Within r2SCAN, AcRuO3 [Pm-3m] is found to have a density of 9.66 g/cm3, a formation energy with respect to competing phases of 125 meV atom⁻¹, an atomisation energy per atom of 5.97 eV atom⁻¹ and a N(EF) of 0.45 per eV per atom.

Within r2SCAN, MgCoGeH [P4/nmm] (non-spin-polarized) is found to have a density of 5.22 g/cm3, an atomisation energy per atom of 3.20 eV atom⁻¹ and a N(EF) of 0.27 per eV per atom.

LiMgNi2Ti8N12 [C2/m] was studied in r2SCAN, where its formation energy equals -1.44 eV atom⁻¹.

CrNb12O8 [P4/mmm] was studied in r2SCAN, where its density equals 7.41 g/cm3, its atomisation energy per atom equals 6.50 eV atom⁻¹ and its N(EF) equals 0.471 per eV per atom.

Within HSE06, Ba2MgIrO6 [Fm-3m] is found to have a magnetization M of 0.00 μ_B/atom.

Zr3MoN5 [C2/m] was studied in r2SCAN, where its density equals 6.92 g/cm3, its formation energy with respect to competing phases equals 69 meV atom⁻¹, its atomisation energy per atom equals 6.65 eV atom⁻¹ and its N(EF) equals 0.12 per eV per atom.

WFe6Si [P4/mmm] was studied in r²SCAN with spin-orbit coupling in second variation, where its r2SCAN m_orb at the site with the largest local moment equals 0.035 μ_B.

YNi2Au3 [F-43m] was studied in r2SCAN, where its density equals 13.35 g/cm3, its formation energy with respect to competing phases equals 44 meV atom⁻¹, its atomisation energy per atom equals 4.41 eV atom⁻¹ and its N(EF) equals 0.35 per eV per atom.